Computed values

| formula | space group | system | functional | result |
|---|---|---|---|---|
| SrPdO3 (strontium palladium oxide) | Pm-3m | spin polarisation off | r2SCAN | volume 12.5 Å^3/atom |
| pyrite-type MgSe2 | - | - | r2SCAN | heat of formation -0.99 eV per atom |